Computed values

rev-vdW-DF2 predicts that the reaction RuO(EtCp)* → Ru(EtCp)* + O* on Ru(0001) has a Ru-O separation at the saddle point for the dissociating bond of 2.63 Å, a TS imaginary mode frequency with a frozen slab (absolute value) of 90 cm⁻¹, a net Bader charge of the adsorbate at the transition state of -0.60 e and an E_ZPE(TS) − E_ZPE(IS) of -0.01 eV.